We ran optB88-vdW//rev-vdW-DF2 on the splitting of adsorbed H2 into 2 hydrogen adatoms on the (0001) surface of ruthenium precovered with 1.3 ethylcyclopentadienyl ligands per square nanometer (lateral cell area: 1.59 nm²) (remark: the same calculation in rev-vdW-DF2 missed its lab check on clean surfaces' barriers; the clean surface's cell may differ in width) and found that its energy of the transition state less that on the clean surface, both relative to the gas is 0.03 eV. When the reaction MoF5* + BH2* → MoF4* + BH2F* on Mo(110) precovered with 23.2 B per nm² (lateral cell area: 1.12 nm²) is calculated with rev-vdW-DF2 (remark: this method missed its lab check on clean surfaces' barriers; the clean surface's value is doubtful; the barrier may be too low, as DFT didn't follow the whole path; only an estimate, as no saddle converged; further bonds break past the saddle), the energy of the transition state less that on the clean surface, both relative to the gas is 2.56 eV.